Simulation summary

Within DFT (r2SCAN), Sc<sub>7</sub>Co<sub>2</sub>S<sub>2</sub> (space group Imm2) is found to have a V/N of 18.4 Å³/atom.
In<sub>3</sub>Ga<sub>2</sub>SbAs<sub>4</sub> (space group Cm) was studied in MACE-MPA-0+D3(BJ) (machine-learned potential), where its V/N equals 27.4 Å³/atom.
TaV<sub>3</sub>Mo<sub>2</sub>Os<sub>2</sub> (space group Pn-3m) was studied in SevenNet-l3i5 (machine-learned potential), where its V/N equals 14.8 Å³/atom.
Au<sub>3</sub>Cu<sub>2</sub> (space group C2/m) was studied in DFT (r2SCAN), where its V/N equals 15.2 Å³/atom.
SrSn<sub>2</sub>Te<sub>3</sub> (space group C2/m) was studied in PET-OMAD-S (machine-learned potential), where its V/N equals 33.1 Å³/atom.
Within DFT (r2SCAN), Mo<sub>2</sub>Pt<sub>4</sub>Ni<sub>3</sub> (space group C2/m) is found to have a V/N of 13.7 Å³/atom.
Within DFT-PBEsol, Ge<sub>2</sub>Bi<sub>2</sub>Se<sub>5</sub> (space group Cm) is found to have a V/N of 26.4 Å³/atom.
Within DFT-PBEsol, Ca<sub>6</sub>CoNiMn<sub>2</sub>O<sub>12</sub> (space group R32) (remark: not the ground state) is found to have a V/N of 11.2 Å³/atom.